DFT results

compound	symmetry	system	functional	remark	result
Hg₃Cd₃S₂Te₄	No. 6	neutral V_Te (site 2 of 4), 24-atom cell, from the pure elements	N12	doubtful: it includes the strain energy of another functional's geometry	defect formation enthalpy ΔH_f 1.5 eV
TeSe5	C2	(100) surface, 15.8 Å film	rev-vdW-DF2	-	calculated band gap 0.4 eV
Ni₂Gd	No. 227	Ca_Gd, 25% Ca	AM05+U	-	D(E) averaged from about 0.4 eV below to about 0.4 eV above E_F 0.731 states/eV per atom; spin polarization near E_F 9.97 %; total magnetization of the cell 21.09 Bohr magnetons; maximum local spin moment 6.958 Bohr magnetons
PdAuSn	I4mm	-	DFT-PBEsol	-	D(E) averaged from about 0.4 eV below to about 0.4 eV above E_F 0.361 states/eV per atom
CuAg	No. 166	(112̄0) surface plane, 4.1 Å film	DFT-PBEsol	-	WF 4.4 eV
Pd3PtAu2Zn2	I4mm	-	DFT-r2SCAN	-	density ρ 14.28 g/cm³; mean NN distance 2.654 Å; cell parameter a 4.154 Å; c-axis length 14.00 Å; average distance from Pd to its 13 nearest neighbors 2.817 Å; average distance from Pt to its 13 nearest neighbors 2.818 Å
ZnNi₂RhSc₄	No. 166	Cd_Zn, 1 in 4	DFT-PBEsol	-	D(E) averaged from about 0.4 eV below to about 0.4 eV above E_F 0.686 states/eV per atom
K2AuCoO4	Amm2	(010) surface, 8.8 Å film	r2SCAN+rVV10	doubtful: it includes the strain energy of another functional's geometry	surface formation energy 0.3 J m-2
ordered Hg₀.₅Zn₀.₅O	No. 166	(101̄0) surface plane, 3.7 Å film	DFT (LDA)	-	WF 4.8 eV
AgNaC₂	No. 123	(110) surface plane, 10.5 Å film	TASK	-	ionisation energy 5.5 eV
MoN	P3m1	Pb substituting for Mo, 1 in 18	DFT-r2SCAN	-	cell parameter a 2.887 Å; c-axis length 2.899 Å; average nearest-neighbor distance at the 6-coordinate dopant site 2.431 Å; atomic volume change ΔΩ/Ω_0 3.825 %
Ir₉ZrHf₂	No. 123	-	DFT-HSE06	-	D(E) averaged from about 0.4 eV below to about 0.4 eV above E_F 0.507 states/eV per atom